Computed values

## W at the Σ11 (332)[1-10] symmetric tilt grain boundary in bcc Mo, 1.07 solute atoms per nm²
DFT (PBEsol) results
remark: the same calculation in r2SCAN missed its lab check; the solute's site lies off the boundary plane
segregation energy at the most stable site, relative to the most stable site in bulk Mo (negative = bound): 0.01 eV